| crystal | symmetry | theory | remark | result |
|---|---|---|---|---|
| orthorhombic SrCaZnSbAs | Cmc2₁ | r2SCAN with spin–orbit coupling | The undoped crystal's own electrons and holes change the coefficient by 10 μV/K or more up to 10¹⁸ per cm³ at 900 K, and the second set's often at heavier doping and lower temperature too. Those values hang on the gap, and on giving electrons and holes the same relaxation time. r2SCAN usually makes a gap too narrow. HSE06 gives these bands a gap of 0.83 eV | undoped thermopower S at 300 K with relaxation time inversely proportional to the DOS 493 μV/K; undoped thermopower S at 600 K with relaxation time inversely proportional to the DOS 152 μV/K; undoped thermopower S at 900 K with relaxation time inversely proportional to the DOS 48 μV/K |
| orthorhombic BeSiAsP | I2₁2₁2₁ | r2SCAN with spin–orbit coupling | - | undoped thermopower S at 600 K with relaxation time inversely proportional to the DOS -566 μV/K; undoped thermopower S at 900 K with relaxation time inversely proportional to the DOS -378 μV/K |
| rhombohedral HgAsP | R3m | r2SCAN with spin–orbit coupling | The undoped crystal's own electrons and holes change the coefficient by 10 μV/K or more up to 10¹⁸ per cm³ at 600 K and up to 10¹⁹ at 900 K, and the second set's often at heavier doping and lower temperature too. Those values, of which some even have their sign reversed, hang on the gap, and on giving electrons and holes the same relaxation time. r2SCAN usually makes a gap too narrow. HSE06 gives these bands a gap of 0.70 eV | undoped thermopower S at 300 K with relaxation time inversely proportional to the DOS -640 μV/K; undoped thermopower S at 600 K with relaxation time inversely proportional to the DOS -244 μV/K; undoped thermopower S at 900 K with relaxation time inversely proportional to the DOS -123 μV/K |
| monoclinic Y₂MgTe₄ | C2/m | HSE06 with spin–orbit coupling | - | undoped thermopower S at 600 K with relaxation time inversely proportional to the DOS 669 μV/K; undoped thermopower S at 900 K with relaxation time inversely proportional to the DOS 438 μV/K |
| orthorhombic BaNb₂O₄ | Pbcm | r2SCAN with spin–orbit coupling | The undoped crystal's own electrons and holes change the coefficient by 10 μV/K or more up to 10¹⁸ per cm³ at 900 K, and the second set's often at heavier doping and lower temperature too. Those values hang on the gap, and on giving electrons and holes the same relaxation time. r2SCAN usually makes a gap too narrow. HSE06 gives these bands a gap of 1.46 eV | undoped thermopower S at 600 K with relaxation time inversely proportional to the DOS 770 μV/K; undoped thermopower S at 900 K with relaxation time inversely proportional to the DOS 503 μV/K |
| tetragonal ZnInGaSe₄ | I4̄ | r2SCAN with spin–orbit coupling | - | undoped thermopower S at 900 K with relaxation time inversely proportional to the DOS -899 μV/K |
| monoclinic Y₃SbO₃ | C2/m | HSE06 with spin–orbit coupling | - | undoped thermopower S at 600 K with relaxation time inversely proportional to the DOS 828 μV/K; undoped thermopower S at 900 K with relaxation time inversely proportional to the DOS 576 μV/K |
| rhombohedral ordered Cd₀.₈Zn₀.₂Te | R3m | HSE06 with spin–orbit coupling | - | undoped thermopower S at 900 K with relaxation time inversely proportional to the DOS -721 μV/K |
| triclinic Cu₂WO₄ | P1̄ | r2SCAN with spin–orbit coupling | The undoped crystal's own electrons and holes change the coefficient by 10 μV/K or more up to 10¹⁹ per cm³ at 900 K, and the second set's often at heavier doping and lower temperature too. Those values, of which some even have their sign reversed, hang on the gap, and on giving electrons and holes the same relaxation time. r2SCAN usually makes a gap too narrow. HSE06 gives these bands a gap of 2.29 eV; The holes are so heavy that they may hop rather than move in bands, which the calculation assumes | undoped thermopower S at 600 K with relaxation time inversely proportional to the DOS -725 μV/K; undoped thermopower S at 900 K with relaxation time inversely proportional to the DOS -536 μV/K |
| half-Heusler LiAlSi | - | HSE06 with spin–orbit coupling | - | undoped thermopower S at 300 K with relaxation time inversely proportional to the DOS -265 μV/K; undoped thermopower S at 600 K with relaxation time inversely proportional to the DOS -154 μV/K; undoped thermopower S at 900 K with relaxation time inversely proportional to the DOS -101 μV/K |
| tetragonal In₂GeS | I4̄2d | HSE06 with spin–orbit coupling | - | undoped thermopower S at 600 K with relaxation time inversely proportional to the DOS -485 μV/K; undoped thermopower S at 900 K with relaxation time inversely proportional to the DOS -288 μV/K |
| monoclinic Bi₄GeS₇ | Cm | r2SCAN with spin–orbit coupling | The undoped crystal's own electrons and holes change the coefficient by 10 μV/K or more up to 10¹⁹ per cm³ at 600 K and up to 10²⁰ at 900 K, and the second set's often at heavier doping and lower temperature too. Those values, of which some even have their sign reversed, hang on the gap, and on giving electrons and holes the same relaxation time. r2SCAN usually makes a gap too narrow. HSE06 gives these bands a gap of 0.56 eV | undoped thermopower S at 300 K with relaxation time inversely proportional to the DOS -561 μV/K; undoped thermopower S at 600 K with relaxation time inversely proportional to the DOS -283 μV/K; undoped thermopower S at 900 K with relaxation time inversely proportional to the DOS -192 μV/K |
| vacancy-ordered double perovskite Cs₂PtBr₆ | - | r2SCAN with spin–orbit coupling | The undoped crystal's own electrons and holes change the coefficient by 10 μV/K or more up to 10¹⁸ per cm³ at 900 K, and the second set's often at heavier doping and lower temperature too. Those values hang on the gap, and on giving electrons and holes the same relaxation time. r2SCAN usually makes a gap too narrow. HSE06 gives these bands a gap of 2.20 eV | undoped thermopower S at 900 K with relaxation time inversely proportional to the DOS -797 μV/K |
| monoclinic Sr₂Sb₂O₂Se₃ | C2/m | HSE06 with spin–orbit coupling | - | undoped thermopower S at 600 K with relaxation time inversely proportional to the DOS 353 μV/K; undoped thermopower S at 900 K with relaxation time inversely proportional to the DOS 290 μV/K |
| BaPb | Cmcm | HSE06 with spin–orbit coupling | - | undoped thermopower S at 300 K with relaxation time inversely proportional to the DOS 2 μV/K; undoped thermopower S at 600 K with relaxation time inversely proportional to the DOS 12 μV/K; undoped thermopower S at 900 K with relaxation time inversely proportional to the DOS 23 μV/K |
| Ba9Ge4O | I4/m | HSE06 with spin–orbit coupling | - | undoped thermopower S at 300 K with relaxation time inversely proportional to the DOS -635 μV/K; undoped thermopower S at 600 K with relaxation time inversely proportional to the DOS -299 μV/K; undoped thermopower S at 900 K with relaxation time inversely proportional to the DOS -200 μV/K |
| pyrite-type MgTe₂ | - | HSE06 with spin–orbit coupling | - | undoped thermopower S at 900 K with relaxation time inversely proportional to the DOS -56 μV/K |
| half-Heusler ZrRhBi | - | r2SCAN with spin–orbit coupling | The undoped crystal's own electrons and holes change the coefficient by 10 μV/K or more up to 10¹⁸ per cm³ at 900 K, and the second set's often at heavier doping and lower temperature too. Those values hang on the gap, and on giving electrons and holes the same relaxation time. HSE06 gives these bands a gap of 1.25 eV | undoped thermopower S at 600 K with relaxation time inversely proportional to the DOS 774 μV/K; undoped thermopower S at 900 K with relaxation time inversely proportional to the DOS 490 μV/K |
| tetragonal AgScCr₂O₈ | I4̄m2 | r2SCAN with spin–orbit coupling | The undoped crystal's own electrons and holes change the coefficient by 10 μV/K or more up to 10¹⁸ per cm³ at 600 K and up to 10¹⁹ at 900 K, and the second set's often at heavier doping and lower temperature too. Those values, of which some even have their sign reversed, hang on the gap, and on giving electrons and holes the same relaxation time. r2SCAN usually makes a gap too narrow. HSE06 gives these bands a gap of 1.73 eV | undoped thermopower S at 600 K with relaxation time inversely proportional to the DOS -582 μV/K; undoped thermopower S at 900 K with relaxation time inversely proportional to the DOS -418 μV/K |
| triclinic Cu₂ZnSnSeS₃ | P1 | HSE06 with spin–orbit coupling | - | undoped thermopower S at 600 K with relaxation time inversely proportional to the DOS -964 μV/K; undoped thermopower S at 900 K with relaxation time inversely proportional to the DOS -635 μV/K |
| cinnabar (HgS) | P3₂21 | r2SCAN with spin–orbit coupling | - | undoped thermopower S at 900 K with relaxation time inversely proportional to the DOS -921 μV/K |
| rhombohedral ordered Cd₀.₅Zn₀.₅Te₀.₅Se₀.₅ | R3m | r2SCAN with spin–orbit coupling | - | undoped thermopower S at 600 K with relaxation time inversely proportional to the DOS -824 μV/K; undoped thermopower S at 900 K with relaxation time inversely proportional to the DOS -561 μV/K |
| Ba2SrIn2As4 | C2/m | HSE06 with spin–orbit coupling | - | undoped thermopower S at 600 K with relaxation time inversely proportional to the DOS -427 μV/K; undoped thermopower S at 900 K with relaxation time inversely proportional to the DOS -289 μV/K |
| orthorhombic AgGaTeSe | I2₁2₁2₁ | r2SCAN with spin–orbit coupling | The undoped crystal's own electrons and holes change the coefficient by 10 μV/K or more up to 10¹⁸ per cm³ at 900 K, and the second set's often at heavier doping and lower temperature too. Those values hang on the gap, and on giving electrons and holes the same relaxation time. r2SCAN usually makes a gap too narrow. HSE06 gives these bands a gap of 1.18 eV | undoped thermopower S at 600 K with relaxation time inversely proportional to the DOS -596 μV/K; undoped thermopower S at 900 K with relaxation time inversely proportional to the DOS -389 μV/K |